Calculated properties

* bare Si(100), with buckled dimers (p(2×2)), etch step CH2F2(g) → CH2F (on 1 Si) + F (on 1 Si) (CH2F2 breaking its C-F bond), 1.18 nm² cell: transition-state theory on RPBE//r2SCAN+rVV10 (remark: not checked against measurements) log10 of the rate of crossing the barrier in s⁻¹ (from the gas at 1 Torr, per free site, 25 °C) -7.7, log10 of the rate of crossing the barrier in s⁻¹ (from the gas at 1 Torr, per free site, 250 °C) -3.5, log10 of the rate of crossing the barrier in s⁻¹ (from the gas at 1 Torr, per free site, 600 °C) -1.0